DFT-r2SCAN predicts that N on Si's site with added H near the interface of nitrided SiO2 on Si(001) (located in Si, interface 1 at a distance of 2.6 Å) (remark: one site in one model; includes a wider rearrangement of the stack; the passivant doesn't stay bonded at the defect; not checked against measurements) has an Eb (positive if bound) vs. H_i at a depth of 8.6 Å in Si, at EF = Ev(Si) of 2.65 eV and an energy gained on trapping H from an interstitial site 8.6 Å deep in the Si with EF at Si midgap of 2.70 eV.